HfS2 (hafnium disulfide) (R-3m) (-0.5% uniaxial strain along [0001]) was studied in DFT (LDA), where its cell volume per atom equals 21 Å³ per atom.
Within TPSS, RbK3Na2As2 (P3m1) (remark: doubtful: the gap is so narrow that the bands may be inverted) is found to have an effective mass of electrons of 0.10 m₀.
Within DFT-HSE06, SrRhSn (P4/nmm) (+1% uniaxial strain along [110]) is found to have a calculated energy band gap of 0.0 eV.
CaO3 (Aea2) (+1.5% biaxial strain in the (001) plane, other dimensions held) was studied in PBE0, where its calculated energy band gap equals 5.3 eV.
Within LAK, ordered Al0.5Ga0.5P0.5As0.25Sb0.25 (Pmm2) is found to have a formation energy per atom of -0.5 eV/atom.
Within DFT-r2SCAN, BaMg2Cu2 (I4/mmm) is found to have a D_calc of 4.408 g/cm^3, an average nearest-neighbor distance of 2.846 Å, a unit cell dimension a of 4.399 Å, a lattice constant c of 12.19 Å and an average of the 5 shortest interatomic distances from the Cu site of 2.766 Å.
Within DFT-PBEsol, TiIrGe (F-43m) is found to have a lowest optical phonon frequency at Γ (imaginary shown as negative) of 162.4 cm-1.
In4N2PSb (P3m1) (-3% biaxial strain in the (0001) plane, other dimensions held) was studied in DFT-PBEsol (remark: without LO-TO splitting), where its highest optical phonon frequency at Γ equals 506 cm-1.